First-principles data

According to PBEsol on HSE06 geometries, the vacancy–Si complex (V_N–Si_N) in β-Si3N4 (P63/m) (S = 1/2 center of charge -3 and roughly C1 symmetry, on one N site coordinated by 3 Si at 1.74 Å on average and another by 3 Si at 1.74 Å on average) has a total net spin on nitrogen atoms of 0.29 electrons and a total net spin on silicon atoms of 0.71 electrons. At the HSE06 level, a vacancy of N next to a vacancy of Si in Si2N2O (Cmc21) (charge 0, spin 1/2, about C1 symmetry) shows a total net spin on nitrogen atoms of 0.90 electrons, a total net spin on oxygen atoms of 0.09 electrons and a total net spin on silicon atoms of 0.01 electrons.